Computed values

r2SCAN with HSE06 band edges run on chromatite (calcium chromate), Cl substituting for O (Cl(O)), at the allowed chemical potentials that minimize its formation energy finished: formation energy ΔEf with the Fermi level at the center of the bandgap = 1.61 eV
DFT-HSE06 run on KC6HO4Cl2·2H2O in P21/c, (100) surface, ending in half a plane of H over O, from the bulk band edges finished: VBM depth below vacuum = 6.37 eV
DFT-HSE06 run on beta-Ga2O3 in C2/m, C on O's site next to S on O's site (remark: the host may rearrange around C_O(+2)) finished: Eb for C(O)^2+ + S(O)^0 → (C(O)-S(O))^2+ (> 0 is attractive) = 0.57 eV
DFT-HSE06 run on BaYAgO3(011) slab in P21/m, Ba-terminated, with O and AgO beneath, from the bulk band edges finished: electron affinity = 0.49 eV
DFT-HSE06 run on 3C-silicon carbide, O substituting for C complexed with a missing Si atom (O(C)–V(Si)) (remark: v_Si can rearrange into a lower defect) finished: Eb for O(C)^2+ + V(Si)^- → (O(C)-V(Si))^+ (> 0 is attractive) = 3.54 eV, Eb for O(C)^+ + V(Si)^- → (O(C)-V(Si))^0 (> 0 is attractive) = 4.27 eV, Eb for O(C)^0 + V(Si)^- → (O(C)-V(Si))^- (> 0 is attractive) = 4.31 eV
PBE0 run on wurtzite AlN in P63mc, Ti on Al's site next to Y on Al's site finished: Eb for Ti(Al)^+ + Y(Al)^0 → (Ti(Al)-Y(Al))^+ (> 0 is attractive) = 0.12 eV, Eb for Ti(Al)^0 + Y(Al)^0 → (Ti(Al)-Y(Al))^0 (> 0 is attractive) = 0.14 eV, Eb for Ti(Al)^- + Y(Al)^0 → (Ti(Al)-Y(Al))^- (> 0 is attractive) = 0.22 eV
DFT-r2SCAN run on Ba4Nb1.75Ta0.25O9 in P63/m, statistically disordered mixed crystal finished: formation energy from the elements = -3.16 eV atom⁻¹
r2SCAN+rVV10 with HSE06 band edges run on GeAsS in Pnna, interstitial H (H(i)), at the allowed chemical potentials that minimize its formation energy finished: formation energy ΔEf with the Fermi level at the center of the bandgap = 1.42 eV
DFT-r2SCAN run on Ga4SnO8(001) slab in C2/m, O-terminated, with Ga beneath, from the bulk band edges finished: VBM depth below vacuum = 8.36 eV
DFT-r2SCAN run on LaRhSi2 in Cmcm, neutral missing La atom (V(La)), La-rich conditions finished: defect formation energy = 4.90 eV
r2SCAN with HSE06 band edges run on Ca5ZnO6 in C2/m, antisite Zn on the Ca sublattice (Zn(Ca)), 4g (0, 0.34, 0), in the defect's most favourable growth limit (remark: further charges may be stable) finished: formation energy ΔEf with the Fermi level at the center of the bandgap = 0.28 eV
DFT-HSE06 run on CaP4(10-2) slab in P21/c, P-terminated, with P and Ca beneath, from the bulk band edges finished: VBM depth below vacuum = 4.52 eV
DFT-HSE06 run on platinum disulfide (PtS2) in R-3m, F substituting for S (F(S)) finished: charge-state transition level (+/0) referenced to the VBM = 1.00 eV, charge-state transition level (+/0) under the CBM = 0.76 eV, charge-state transition level (0/-) referenced to the VBM = 1.64 eV, charge-state transition level (0/-) under the CBM = 0.12 eV
DD-RSH-CAM run on ordered ZnSe0.2S0.8 in I-4m2, antisite Se on the Zn sublattice (Se(Zn)), 4e site (0, 0, 0.2) finished: charge-state transition level (-/2-) referenced to the VBM = 2.67 eV, charge-state transition level (-/2-) under the CBM = 1.03 eV
r2SCAN+rVV10 with HSE06 band edges run on AgC3N2H6S in P-1, P substituting for N (P(N)), 2i site at (0.24, 0.68, 0.69), in equilibrium with the host's decomposition products (remark: further charges may be stable) finished: formation energy ΔEf with the Fermi level at the center of the bandgap = 2.17 eV
r2SCAN+rVV10 run on tantalum tetratelluride (TaTe4) in P4/mcc, (110) slab, Te-terminated, with Te and Ta beneath finished: isotropic surface stress f (tensile positive) = -0.1 N/m
r2SCAN with HSE06 band edges run on ScAl3C3 in P63/mmc, Co substituting for Sc (Co(Sc)), at the allowed chemical potentials that minimize its formation energy (remark: further charges may be stable) finished: formation energy in the -1 charge state with the Fermi level at the valence band maximum = 3.33 eV, formation energy in the -2 charge state with the Fermi level at the valence band maximum = 3.66 eV
DFT-r2SCAN run on La5Ru19P12(11-20) slab in P-62m, terminated by 2 P, with 2 P and 2 Ru beneath and, on the other side, terminated by 2 P, with Ru beneath finished: surface energy γ̄ (mean of top and bottom surfaces) = 1.90 J m-2, tensile surface stress averaged over both faces and all in-plane directions = 1.6 N/m
DFT-HSE06 run on zircon-type hafnium silicate, F–vacancy pair moving on the O sublattice, q=+1 (remark: In earlier runs, with structures that HSE06 relaxed itself, its barrier was 4.30 eV, so r2SCAN's may not suit this or the later methods; this method missed its lab check) finished: migration energy Em for 3D transport = 4.42 eV
DFT-r2SCAN run on Ca4Al2Si2O11 in C2, (100) surface, ending in Ca over half a plane of O and O, from the bulk band edges finished: electron affinity = 0.27 eV
r2SCAN+rVV10 with HSE06 band edges run on Sr3AlAs3 in Cmce, C substituting for As (C(As)), 8f site, fractional coordinates 0, 0.21, 0.4 finished: photoluminescence linewidth at 300 K for recombination of a conduction-band electron with the defect in charge state 0 = 0.35 eV
DFT-HSE06 run on elpasolite Rb2KFeF6(111) slab, terminated by half a layer of K, with Rb beneath, from the bulk band edges finished: electron affinity = 0.88 eV
DFT-r2SCAN run on SrZn(CO3)2(0001) slab in R-3, terminated by half a layer of Zn, with CO3 beneath finished: Zn surface-atom displacement along the outward normal, referenced to the slab center = -0.31 Å
r2SCAN+rVV10 with HSE06 band edges run on MgInAlTe4 in I-4, Sn on In's site finished: no. of unpaired e⁻ (charge +1) = 0.00, no. of unpaired e⁻ (charge 0) = 1, no. of unpaired e⁻ (charge -1) = 0.00